Computed values

With LAK on r2SCAN+rVV10 geometries, we obtain for Si-doped 2H-WSe₂ (P63/mmc) with 2.08% of Se sites substituted (6.7×10²⁰ cm⁻³) (ordered uncharged dopants in a bulk layered crystal, r2SCAN+rVV10-optimized lattice of the undoped material, spin-orbit effects ignored) (remark: not checked against measurements) an energy of the conduction valley at 0.25 of the way from K to H relative to the band edge (undoped host) of 0.262 eV, a change on doping in the energy of the conduction valley at 0.25 of the way from K to H relative to the band edge of -0.024 eV, a depth of the valence valley at K below the valence band edge (undoped host) of 0.222 eV and a change on doping in the depth of the valence valley at K below the valence band edge of -0.131 eV.